Computed values

monoclinic Cd2MnTeO6 (No. 14)
functional: DFT-HSE06
largest atomic moment: 4.21 μB
magnetisation: 0.00 T
lead of parallel spins over the best other order: -10 meV per magnetic atom

LaNdSe3 (Pnma)
functional: a search for surface states (r²SCAN+rVV10)
remark: 4f levels left out
calculated reach of empty surface states into the gap: 0.00 eV
calculated reach of filled surface states into the gap: 0.00 eV
calculated part of the gap that surface states fill: 0.00 eV